{"compound": "amorphous Sb5Se72Te23", "method": "r²SCAN+rVV10", "remark": "a learned potential made the glass", "density [g cm⁻³]": 4.824, "modulus of elasticity in tension [GPa]": 15.700, "mean coordination number": 2.163, "average distance between bonded atoms [angstrom]": 2.530, "formation energy relative to the pure elements [eV/atom]": 0.077}
{"compound": "amorphous Zn0.3In0.26Sn0.23Ga0.21O1.465", "method": "r²SCAN+rVV10", "remark": "a learned potential made the glass", "density [g cm⁻³]": 6.204, "modulus of elasticity in tension [GPa]": 107.235, "mean coordination of the cations": 5.082, "average distance between bonded atoms [angstrom]": 2.043, "formation energy relative to the pure elements [eV/atom]": -1.769}
{"compound": "amorphous As8Ge8Sb5Se79", "method": "r²SCAN+rVV10", "remark": "a learned potential made the glass", "density [g cm⁻³]": 4.403, "modulus of elasticity in tension [GPa]": 14.096, "mean coordination number": 2.304, "average distance between bonded atoms [angstrom]": 2.418, "formation energy relative to the pure elements [eV/atom]": -0.039}
{"compound": "amorphous SiAlOxNy (Si:Al = 68:32, O:N = 32:68)", "method": "r²SCAN+rVV10", "remark": "a learned potential made the glass", "density [g cm⁻³]": 2.93}
{"compound": "amorphous Hf74La17Si9 oxynitride with 30% N", "method": "r²SCAN+rVV10", "remark": "a learned potential made the glass", "density [g cm⁻³]": 8.51}
{"compound": "amorphous In6Sb13Se81", "method": "r²SCAN+rVV10", "remark": "a learned potential made the glass", "density [g cm⁻³]": 4.76}
{"compound": "amorphous Al0.59Si0.33La0.08O1.665", "method": "r²SCAN+rVV10", "remark": "a learned potential made the glass", "density [g cm⁻³]": 3.150, "modulus of elasticity in tension [GPa]": 108.768, "mean coordination of the cations": 4.533, "average distance between bonded atoms [angstrom]": 1.845, "formation energy relative to the pure elements [eV/atom]": -3.165}
{"compound": "B7Cu10Ni83 glass", "method": "DFT-r2SCAN", "remark": "a learned potential made the glass", "density [g cm⁻³]": 8.818, "mean coordination number": 12.02, "average distance between bonded atoms [angstrom]": 2.441, "formation energy relative to the pure elements [eV/atom]": 0.096}
{"compound": "amorphous SiBOxNy (Si:B = 91:9, O:N = 49:51)", "method": "r²SCAN+rVV10", "remark": "a learned potential made the glass", "density [g cm⁻³]": 2.568, "modulus of elasticity in tension [GPa]": 142.038, "mean coordination of the cations": 3.863, "average distance between bonded atoms [angstrom]": 1.675, "formation energy relative to the pure elements [eV/atom]": -1.827}
{"compound": "amorphous Co64B26Ta10", "method": "DFT-r2SCAN", "remark": "a learned potential made the glass", "density [g cm⁻³]": 9.69}
{"compound": "amorphous SiAlBOxNy (Si:Al:B = 85:9:6, O:N = 38:62)", "method": "r²SCAN+rVV10", "remark": "a learned potential made the glass", "density [g cm⁻³]": 2.827, "modulus of elasticity in tension [GPa]": 179.838, "mean coordination of the cations": 3.951, "average distance between bonded atoms [angstrom]": 1.704, "formation energy relative to the pure elements [eV/atom]": -1.695}
{"compound": "amorphous Sn0.69In0.19Ga0.12O1.845", "method": "r²SCAN+rVV10", "remark": "a learned potential made the glass", "density [g cm⁻³]": 6.533, "modulus of elasticity in tension [GPa]": 126.652, "mean coordination of the cations": 5.706, "average distance between bonded atoms [angstrom]": 2.065, "formation energy relative to the pure elements [eV/atom]": -1.780}
{"compound": "amorphous Si0.65B0.21Mg0.14O1.755", "method": "r²SCAN+rVV10", "remark": "a learned potential made the glass", "density [g cm⁻³]": 2.250, "modulus of elasticity in tension [GPa]": 57.828, "mean coordination of the cations": 3.868, "average distance between bonded atoms [angstrom]": 1.641, "formation energy relative to the pure elements [eV/atom]": -2.867}
{"compound": "amorphous Zn46In39Hf15 oxide", "method": "r²SCAN+rVV10", "remark": "a learned potential made the glass", "density [g cm⁻³]": 6.888, "modulus of elasticity in tension [GPa]": 107.254, "mean coordination of the cations": 5.065, "average distance between bonded atoms [angstrom]": 2.081, "formation energy relative to the pure elements [eV/atom]": -2.048}
{"compound": "amorphous SiCaOxNy (Si:Ca = 89:11, O:N = 73:27)", "method": "r²SCAN+rVV10", "remark": "a learned potential made the glass", "density [g cm⁻³]": 2.57}
{"compound": "amorphous Ga21Te79", "method": "r²SCAN+rVV10", "remark": "a learned potential made the glass", "density [g cm⁻³]": 5.51}
{"compound": "amorphous Zn66Si25W9 oxide", "method": "r²SCAN+rVV10", "remark": "a learned potential made the glass", "density [g cm⁻³]": 4.681, "modulus of elasticity in tension [GPa]": 71.436, "mean coordination of the cations": 4.263, "average distance between bonded atoms [angstrom]": 1.887, "formation energy relative to the pure elements [eV/atom]": -2.097}
{"compound": "amorphous As34Te66", "method": "r²SCAN+rVV10", "remark": "a learned potential made the glass", "density [g cm⁻³]": 5.46}
{"compound": "amorphous Ta0.74Ge0.26O2.37", "method": "r²SCAN+rVV10", "remark": "a learned potential made the glass", "density [g cm⁻³]": 6.70}
{"compound": "amorphous SiScTiOxNy (Si:Sc:Ti = 63:30:7, O:N = 62:38)", "method": "a learned potential", "density [g cm⁻³]": 3.034, "atomic density (N) [atoms/nm³]": 80.164, "average cation CN": 4.559}
{"compound": "amorphous La0.39Hf0.25Si0.24Zr0.12O1.805", "method": "r²SCAN+rVV10", "remark": "a learned potential made the glass", "density [g cm⁻³]": 6.080, "modulus of elasticity in tension [GPa]": 92.728, "mean coordination of the cations": 6.005, "average distance between bonded atoms [angstrom]": 2.211, "formation energy relative to the pure elements [eV/atom]": -3.584}
{"compound": "amorphous Ge32S19Se25Te24", "method": "r²SCAN+rVV10", "remark": "a learned potential made the glass", "density [g cm⁻³]": 4.292, "modulus of elasticity in tension [GPa]": 17.864, "mean coordination number": 2.657, "average distance between bonded atoms [angstrom]": 2.432, "formation energy relative to the pure elements [eV/atom]": -0.132}
{"compound": "B17Si13W70 glass", "method": "DFT-r2SCAN", "remark": "a learned potential made the glass", "density [g cm⁻³]": 15.8}
{"compound": "amorphous Ge33Sb20Se47", "method": "r²SCAN+rVV10", "remark": "a learned potential made the glass", "density [g cm⁻³]": 5.07}
{"compound": "amorphous Ge47Sb9Se29Te15", "method": "r²SCAN+rVV10", "remark": "a learned potential made the glass", "density [g cm⁻³]": 5.185, "modulus of elasticity in tension [GPa]": 32.196, "mean coordination number": 3.050, "average distance between bonded atoms [angstrom]": 2.568, "formation energy relative to the pure elements [eV/atom]": -0.027}
{"compound": "amorphous Ta33W31Ba19Ti17 oxide", "method": "r²SCAN+rVV10", "remark": "a learned potential made the glass", "density [g cm⁻³]": 5.98}
{"compound": "amorphous Ge13Sb54Te33", "method": "r²SCAN+rVV10", "remark": "a learned potential made the glass", "density [g cm⁻³]": 5.94}
{"compound": "amorphous Ti72Ta28 oxide", "method": "r²SCAN+rVV10", "remark": "a learned potential made the glass", "density [g cm⁻³]": 5.273, "modulus of elasticity in tension [GPa]": 107.730, "mean coordination of the cations": 5.620, "average distance between bonded atoms [angstrom]": 1.947, "formation energy relative to the pure elements [eV/atom]": -3.199}
{"compound": "amorphous Al63Ta37 oxide", "method": "r²SCAN+rVV10", "remark": "a learned potential made the glass", "density [g cm⁻³]": 5.376, "modulus of elasticity in tension [GPa]": 120.813, "mean coordination of the cations": 4.962, "average distance between bonded atoms [angstrom]": 1.876, "formation energy relative to the pure elements [eV/atom]": -3.123}
{"compound": "amorphous Ge35Te36Se29", "method": "r²SCAN+rVV10", "remark": "a learned potential made the glass", "density [g cm⁻³]": 4.929, "modulus of elasticity in tension [GPa]": 20.882, "mean coordination number": 2.693, "average distance between bonded atoms [angstrom]": 2.536, "formation energy relative to the pure elements [eV/atom]": -0.057}
{"compound": "amorphous Sn0.6Al0.26In0.14O1.8", "method": "r²SCAN+rVV10", "remark": "a learned potential made the glass", "density [g cm⁻³]": 5.967, "modulus of elasticity in tension [GPa]": 137.623, "mean coordination of the cations": 5.548, "average distance between bonded atoms [angstrom]": 2.025, "formation energy relative to the pure elements [eV/atom]": -2.089}
{"compound": "amorphous As18P9Se52Te21", "method": "r²SCAN+rVV10", "remark": "a learned potential made the glass", "density [g cm⁻³]": 4.60}